Computed values

a-Ga-Zn-O (cation ratio Ga:Zn = 1:5), O atom (neighbours Ga at 1.79 Å (which has 4 O), Zn at 1.92 Å (3 O), Zn at 1.93 Å (4 O); 2.71 Å from the defect) at an O vacancy (charge 0; the missing O was bonded to 1 Ga and 2 Zn; nearest metals Ga at 1.6 Å, Zn at 1.6 Å, Zn at 1.7 Å, Zn at 3.2 Å and Ga at 3.3 Å) by LAK with a full core hole on r2SCAN geometries (remark: such values missed their lab check; a learned potential made the glass) → change in oxygen K-edge X-ray absorption onset energy from that of the same atom without the defect -0.07 eV, O K-edge NEXAFS centroid shift referenced to the same atom without the defect -0.07 eV
a-In-Zn-O (cation ratio In:Zn = 5:1), O atom (neighbours Zn at 1.89 Å (which has 4 O), In at 2.07 Å (5 O), In at 2.14 Å (5 O), In at 2.34 Å (4 O); 2.79 Å from the defect) at an O vacancy (charge 0; the missing O was bonded to 3 In; nearest metals In at 1.5 Å, In at 1.9 Å, In at 2.7 Å, In at 2.8 Å and Zn at 2.9 Å) by r2SCAN with a full core hole (remark: such values missed their lab check; a learned potential made the glass) → change in oxygen K-edge X-ray absorption onset energy from that of the same atom without the defect -0.16 eV, O K-edge NEXAFS centroid shift referenced to the same atom without the defect 0.01 eV
amorphous 2:1:1 indium-gallium-zinc oxide, O atom (neighbours In at 2.08 Å (which has 4 O), In at 2.20 Å (5 O), In at 2.22 Å (5 O), In at 2.23 Å (5 O); 2.3 Å from the defect) at an O vacancy (charge 0; the missing O was bonded to 3 In; nearest metals In at 1.7 Å, In at 1.9 Å, In at 2.3 Å, In at 3.1 Å and Ga at 3.3 Å) by r2SCAN with half a core hole (remark: such values missed their lab check; a learned potential made the glass) → change in oxygen K-edge X-ray absorption onset energy from that of the same atom without the defect -0.36 eV, O K-edge NEXAFS centroid shift referenced to the same atom without the defect -0.22 eV
a-In-Zn-O (cation ratio In:Zn = 1:5), O atom (neighbours Zn at 1.95 Å (which has 4 O), Zn at 1.98 Å (4 O), In at 2.13 Å (5 O), In at 2.28 Å (5 O); 2.48 Å from the defect) at an O vacancy (charge 0; the missing O was bonded to 2 In and 2 Zn; nearest metals Zn at 1.7 Å, In at 1.9 Å, In at 2.3 Å, Zn at 2.3 Å and Zn at 2.9 Å) by r2SCAN with half a core hole (remark: such values missed their lab check; a learned potential made the glass; it may ionize in a larger cell) → change in oxygen K-edge X-ray absorption onset energy from that of the same atom without the defect -0.33 eV, O K-edge NEXAFS centroid shift referenced to the same atom without the defect -0.30 eV
a-In-Ga-O (cation ratio In:Ga = 2:1), O atom (neighbours Ga at 1.81 Å (which has 4 O), Ga at 1.90 Å (4 O), In at 2.13 Å (6 O); 3.4 Å from the defect) at an O vacancy (charge 0; the missing O was bonded to 1 In and 2 Ga; nearest metals In at 1.5 Å, Ga at 1.9 Å, In at 3.2 Å, Ga at 3.2 Å and Ga at 3.4 Å) by LAK with a full core hole on r2SCAN geometries (remark: such values missed their lab check; a learned potential made the glass; includes a lasting rearrangement of the glass) → change in oxygen K-edge X-ray absorption onset energy from that of the same atom without the defect 0.55 eV, O K-edge NEXAFS centroid shift referenced to the same atom without the defect -0.09 eV
a-Ga-Zn-O (cation ratio Ga:Zn = 5:1), O atom (of a hydroxyl; neighbours Ga at 1.90 Å (which has 4 O), Ga at 2.04 Å (5 O); H at 0.982 Å; 0.98 Å from the defect) at interstitial H (charge +1; as a hydroxyl; nearest metals Ga at 2.3 Å, Ga at 2.4 Å, Ga at 2.6 Å, Zn at 2.6 Å and Ga at 3.1 Å) by r2SCAN with half a core hole (remark: such values missed their lab check; a learned potential made the glass) → change in oxygen K-edge X-ray absorption onset energy from that of the same atom without the defect 1.60 eV, O K-edge NEXAFS centroid shift referenced to the same atom without the defect 1.17 eV
a-In<sub>2</sub>O<sub>3</sub>, O atom (of a hydroxyl; neighbours In at 2.15 Å (which has 6 O), In at 2.25 Å (6 O), In at 2.27 Å (6 O); H at 0.992 Å; 0.99 Å from the defect) at interstitial H (charge +1; as a hydroxyl; nearest metals In at 2.6 Å, In at 2.6 Å, In at 2.6 Å, In at 2.7 Å and In at 2.8 Å) by LAK with a full core hole on r2SCAN geometries (remark: such values missed their lab check; a learned potential made the glass) → change in oxygen K-edge X-ray absorption onset energy from that of the same atom without the defect 2.30 eV, O K-edge NEXAFS centroid shift referenced to the same atom without the defect 1.25 eV
amorphous InGaZnO4 (cooled at 270 K/ps), O atom (neighbours Zn at 1.98 Å (which has 4 O), Zn at 2.11 Å (3 O), In at 2.13 Å (6 O), In at 2.16 Å (5 O); 2.82 Å from the defect) at an O vacancy (charge 0; the missing O was bonded to 2 In and 1 Zn; nearest metals Zn at 1.7 Å, In at 1.8 Å, In at 2.3 Å, Ga at 3.2 Å and Ga at 3.2 Å) by r2SCAN with half a core hole (remark: such values missed their lab check; a learned potential made the glass) → change in oxygen K-edge X-ray absorption onset energy from that of the same atom without the defect -0.52 eV, O K-edge NEXAFS centroid shift referenced to the same atom without the defect -0.13 eV
a-In-Zn-O (cation ratio In:Zn = 1:3), O atom (of a hydroxyl; neighbours Zn at 2.07 Å (which has 4 O), In at 2.22 Å (6 O), In at 2.35 Å (6 O); H at 0.974 Å; 0.97 Å from the defect) at interstitial H (charge +1; as a hydroxyl; nearest metals Zn at 2.4 Å, In at 2.5 Å, Zn at 2.5 Å, In at 2.6 Å and Zn at 3.0 Å) by r2SCAN with half a core hole (remark: such values missed their lab check; a learned potential made the glass) → change in oxygen K-edge X-ray absorption onset energy from that of the same atom without the defect 2.26 eV, O K-edge NEXAFS centroid shift referenced to the same atom without the defect 1.34 eV
amorphous In-Ga-Zn oxide (In:Ga:Zn = 5:1:6), O atom (neighbours In at 2.06 Å (which has 6 O), In at 2.08 Å (5 O), In at 2.14 Å (6 O); 3.62 Å from the defect) at an O vacancy (charge 0; the missing O was bonded to 4 Zn; nearest metals Zn at 1.5 Å, Zn at 1.6 Å, Zn at 1.7 Å, Zn at 2.9 Å and Zn at 3.2 Å) by r2SCAN with half a core hole (remark: such values missed their lab check; a learned potential made the glass) → change in oxygen K-edge X-ray absorption onset energy from that of the same atom without the defect -0.49 eV, O K-edge NEXAFS centroid shift referenced to the same atom without the defect 0.10 eV